Simulation summary

compound  space group  case  theory  remark  engineering shear strain γ at the ideal shear strength [%]
AuAl2  Fm-3m  fluorite, sheared on the (111) plane in the [11-2] direction, all other stresses relaxed to zero  PBEsol  not checked against measurements; in r2SCAN an instability sets in before the peak  26.9
SiO2  P41212  α-cristobalite structure, in shear on (001) along [010], other stresses relaxed  RPBE  not checked against measurements; the functionals may not fail in the same way; the crystal gives way abruptly  2.7
NbN  Fm-3m  in shear on (111) along [-1-12], other stresses relaxed  PBEsol  not checked against measurements; in r2SCAN the structure is unstable, or nearly so, even before it's strained; earlier instabilities weren't tested  30.2
Re  P63/mmc  fully relaxed (0001)[1-100] shear deformation  RPBE  not checked against measurements; in r2SCAN the structure is unstable, or nearly so, even before it's strained; earlier instabilities weren't tested  8.3
In2O3  Ia-3  bixbyite, sheared along [11-1] on (011) planes, other stresses held at zero  PBEsol  not checked against measurements; earlier instabilities weren't tested  26.2
MoSi2  P6222  C40-type, sheared along [1-100] on the (11-21) plane, remaining stresses relaxed to zero  r²SCAN  not checked against measurements; treated as a metal, though r2SCAN gives it a small gap  21
TaN  P-62m  ε polymorph, slip plane (01-10), shear direction [2-1-10], all other stresses zero  PBEsol  not checked against measurements  24.5